Computed values

With r2SCAN+rVV10, we obtain for the band of the skeletal bend at N bonded to two C and Hf (mixed with the skeletal bend at Hf bonded to N and four O; one mode per cell) at the reacting site before the step O-Hf(NEtMe)(OH)2* + H2O → O-Hf(OH)3* + HNEtMe (earlier: Hf(NEtMe)4 binds at O-H and loses NEtMe as HNEtMe, then H2O replaces the grafted group's NEtMe with OH, releasing HNEtMe (twice)) on OH-terminated α-cristobalite SiO2(101) with 4.9 single Si-OH groups per nm² (1.6 nm² cell) (remark: not checked against measurements) an infrared intensity per cell for polarization perpendicular to the surface of 25 km/mol.